Simulation summary

NaSO2Br [P21/m], (010) surface, 11.0 Å film by HSE06 hybrid DFT (remark: doubtful: it includes the strain energy of another functional's geometry) => surface formation energy 0.07 J/m^2
Sr4Zn [I4/m], (101) surface, 3.7 Å film by GGA-PBEsol => surface formation energy 0.52 J/m^2
(10$\bar{1}$0) BrEu$_2$P surface [#166], 6.1 Å thick film by HSE06 hybrid DFT (remark: doubtful: it includes the strain energy of another functional's geometry) => surface formation energy 0.71 J/m^2
BaPd2Ag4 [I4/mmm], (100) surface, 3.5 Å film by r²SCAN+SOC (remark: doubtful: it includes the strain energy of another functional's geometry) => surface formation energy 1.08 J/m^2